Calculated properties

At the PBEsol on HSE06 geometries level, the carbon-zinc pair (C<sub>Si</sub>–Zn<sub>Si</sub>) in c-Si (charge 0, spin 1, about C3v symmetry, nucleus: Si with 4 Si at 2.36 Å, 5.95 Å from the atom with the most spin, mean of 6 alike) (remark: the isotropic part lacks core polarization) shows a ²⁹Si Fermi contact term of -2.12 MHz and an anisotropic ²⁹Si hyperfine constant b (A∥ = a + 2b) of -1.13 MHz.